InY3O [P63/mmc, no. 194], selenium incorporated on the oxygen sublattice, site fraction 1/6; DFT-PBEsol; DOS within ~0.4 eV of EF: 0.833 states/eV per atom
TiHf2Si2 [P4/mbm, no. 127]; DFT (r2SCAN); DOS within ~0.4 eV of EF: 0.722 states/eV per atom
Zn4CdIn3Ga4 [I4mm]; vdW-DF3-opt2; DOS within ~0.4 eV of EF: 0.419 states/eV per atom
Ni9Ti2Sb [P4/mmm, no. 123], silicon incorporated on the antimony sublattice, site fraction 1/4; DFT (LDA); DOS within ~0.4 eV of EF: 0.458 states/eV per atom
Pt12NbTi3 [P4/mmm, no. 123]; DFT-PBEsol; DOS within ~0.4 eV of EF: 0.988 states/eV per atom
Cr [Pm-3n]; DFT (LDA); DOS within ~0.4 eV of EF: 0.847 states/eV per atom
La2Mg5Si3 [P4mm]; DFT-PBEsol; DOS within ~0.4 eV of EF: 0.428 states/eV per atom
Sc5YS6 [C2/m, no. 12], neutral yttrium antisite on the scandium site (site 2 of 3), 36-atom supercell; DFT (r2SCAN); DOS within ~0.4 eV of EF: 0.509 states/eV per atom
ScCoCuSn [F-43m]; DFT-PBEsol; DOS within ~0.4 eV of EF: 0.714 states/eV per atom
Co3FeSi4 [R3, no. 146], neutral vacant iron site, 32-atom supercell; HISS; DOS within ~0.4 eV of EF: 0.104 states/eV per atom; spin polarization ratio near the Fermi energy: 96.12 %; max. atomic spin moment ms: 1.155 Bohr magnetons
ScRh2PtB [P2/m], Ag substituting for Pt, 1 in 6; r²SCAN+SOC; DOS within ~0.4 eV of EF: 0.287 states/eV per atom
Ti2FeIr [P4/mmm], Co substituting for Fe, 1 in 8; DFT-PBEsol; DOS within ~0.4 eV of EF: 0.786 states/eV per atom; spin polarization ratio near the Fermi energy: 27.63 %; total spin moment ms of the cell: 5.637 Bohr magnetons; max. atomic spin moment ms: 1.184 Bohr magnetons
Au6Ag [P4/mmm], Pt substituting for Au (12-fold site), 1 in 24; rev-vdW-DF2; DOS within ~0.4 eV of EF: 0.293 states/eV per atom
Ga4Au3IrLa2 [P-4m2, no. 115]; HISS; DOS within ~0.4 eV of EF: 0.403 states/eV per atom
SnGe11 [C222]; DFT (LDA); DOS within ~0.4 eV of EF: 0.049 states/eV per atom
IrCo3Cr4C2 [Cm, no. 8]; DFT (r2SCAN) (remark: doubtful); DOS within ~0.4 eV of EF: 0.904 states/eV per atom; spin polarization ratio near the Fermi energy: -19.23 %; max. atomic spin moment ms: 1.869 Bohr magnetons
Cu5NiPt2 [Pmmm, no. 47]; DFT-PBEsol; DOS within ~0.4 eV of EF: 0.929 states/eV per atom
InNiIrSc [F-43m, no. 216]; DFT-PBEsol; DOS within ~0.4 eV of EF: 0.583 states/eV per atom
Hf4NbN4 [I4/m]; hybrid DFT (HSE06); DOS within ~0.4 eV of EF: 0.250 states/eV per atom
GaNbMg14 [P-6m2, no. 187], neutral oxygen interstitial defect, 32-atom supercell; TASK; DOS within ~0.4 eV of EF: 0.344 states/eV per atom
UPS [P4/nmm], Br substituting for S, 12.5% Br; vdW-DF-cx+SOC; DOS within ~0.4 eV of EF: 1.536 states/eV per atom; total spin moment ms of the cell: 10.66 Bohr magnetons; max. atomic spin moment ms: 1.400 Bohr magnetons; maximum absolute site-resolved orbital moment m_orb: 1.827 Bohr magnetons
Fe2Ce5B6 [R-3m, no. 166], neutral vacant cerium site (14-fold site), 52-atom supercell; HISS (remark: doubtful: this method may have relaxed the cell to another structure than the given one); DOS within ~0.4 eV of EF: 0.384 states/eV per atom
RhTiP [P31m, no. 157]; DFT-PBEsol; DOS within ~0.4 eV of EF: 0.663 states/eV per atom
Sc8Te [P-62m, no. 189], neutral vacant scandium site (11-fold site), 27-atom supercell; DFT (r2SCAN); DOS within ~0.4 eV of EF: 1.125 states/eV per atom